First-principles data

[a mean-field microkinetic model on RPBE//rev-vdW-DF2 (worse than guessing on published processes)] thermal ALD of Rh on Rh(111) from RhH(CO)4, then CH3CH2I, then H2, doses: 10 Pa for 2 s then 100 Pa for 10 s then 100 Pa for 10 s, with 5 s purges (remark: this model missed its lab check; the model has no sink for the precursor's carbon, so any that stays limits growth; unlimited, CVD-like growth from an endless supply of gas, with solid C favoured): net number of Rh atoms deposited per unit area per cycle at 100 °C = 3200 atoms/nm², net number of Rh atoms deposited per unit area per cycle at 200 °C = 160000 atoms/nm², net number of Rh atoms deposited per unit area per cycle at 300 °C = 150000 atoms/nm², net number of Rh atoms deposited per unit area per cycle at 400 °C = 140000 atoms/nm²